Simulation summary

When a Mg-for-B substitution (MgB) in hexagonal BN (M_tot = 2 μ_B at q = +1, M_tot = 1 μ_B at q = 0) is calculated with DD-r2SCAN (remark: it has rearranged away from the named sites; from an extrapolated curve; such barriers missed their lab check, and real ones can be far lower), the classical hole-capture energy barrier from the crossing of the configuration-coordinate curves, initial charge 0 is 0.44 eV.
We ran DFT-r2SCAN on a Zn atom (bonded to 5 O; 3.62 Å from the defect) at an O vacancy with one H 3.9 Å away (charge -1; as H on metal; the missing O was bonded to 1 In, 2 Ga and 1 Zn; the metals nearest to the vacant site are Ga at 1.8 Å, In at 2.0 Å, In at 2.2 Å, Zn at 2.5 Å and In at 3.2 Å) in amorphous 1:2:1 indium-gallium-zinc oxide (remark: such values missed their lab check; a learned potential made the glass; the structure isn't a minimum in HSE06; metals trap two of the electrons, and in HSE06 such forms are almost never as stable as charge +1) and found that its C_Q (e²qQ/h) of ⁶⁷Zn is 18.7 MHz and its EFG asymmetry parameter η is 0.66.
We ran DFT-r2SCAN on the Sc–Sc complex (ScHf–ScHf) in HfZrO₄ [Pc, No. 7] (polar orthorhombic, layer-by-layer Hf/Zr ordering on (001), defect charge 0) and found that its mean Bader charge on 3 O atoms at 4.0 Å from the defect centre is -1.34 e and its QTAIM charge of a single O atom 4.1 Å away from the defect centre is -1.35 e.
We ran PBE0-D3(BJ)/SMD//B3LYP-D4 on the oxidation of the Si–Sn bond in the SiGeSn cluster model SiH₂(OH)-SnH₃ by H₂O₂ in aqueous solution (3 extra explicit H2O, [etchant] = 1 M, multistep oxidation pathway) (remark: this method missed its lab check; in ωB97M-V/SMD it lies below a neighboring minimum, so is no barrier from that side) and found that its G_rel of the 1st TS (Si–O formation with 2-fold H transfer, 25 °C, separated reactants as reference) is 62.7 kJ mol⁻¹ and its Gibbs free energy change from the isolated reactants to the second transition state (involving 2 H transfers) at 25 °C is 62.1 kJ mol⁻¹.
When the reaction Si-H + NH3 → Si-NH2 + H2 of one molecule with one Si-H bond in H₁₂Si₁₀₈ model of a-Si:H with 10% H (one selected 1.5 Å bond with a low TS, the attacked Si bonded to H at 1.50 Å and to Si at 2.35, 2.36 and 2.38 Å, the leaving H bonded to 1 Si) is calculated with PBE0-D3(BJ) on r2SCAN+rVV10 geometries (remark: barely checked against measurements; a learned potential made the glass; other bonds change too; some cells of the glass have a lower form; probably about 0.2 eV too low, to judge by coupled cluster on molecules; the highest of 2 saddles), the ΔE‡ (relative to the separated gas molecule and glass) is 0.76 eV.
We ran BEEF-vdW on rev-vdW-DF2 geometries on an ordered monolayer of the phosphonic acid C12H24F3O3P (R-PO(OH)2 → RPO3H* + ½ H2, R = 12,12,12-trifluorododecyl) on bare Ta(110) (remark: not checked against measurements; a small difference, which magnifies errors) and found that its ΔE_rxn per additional molecule for a coverage change from 3.26 to 3.72 nm⁻² (exothermic if negative) is -2.5 eV and its ΔE_rxn per additional molecule for a coverage change from 3.72 to 4.35 nm⁻² (exothermic if negative) is -3.9 eV.
When a single Au adatom on Pd(100) is calculated with transition-state theory on PBEsol (remark: the same calculation in r2SCAN+rVV10 missed its lab check on barriers; the prefactor is assumed, and may be tenfold off), the adatom-surface atom exchange rate per path at 25 °C is 5e-05 s⁻¹, the adatom-surface atom exchange rate per path at 100 °C is 0.11 s⁻¹, the adatom-surface atom exchange rate per path at 250 °C is 710 s⁻¹ and the adatom-surface atom exchange rate per path at 400 °C is 92000 s⁻¹.
When SiFI2 adsorbed on Si/Ti-terminated Ti5Si3(0001) is calculated with r2SCAN+rVV10//rev-vdW-DF2 (remark: the same calculation in rev-vdW-DF2 missed its lab check; run without spin, with rev-vdW-DF2's change with spin added; the program warned about an electronic state), the formation energy with HF(g), SiH₄(g), HI(g) and H₂(g) as reference species is -5.60 eV.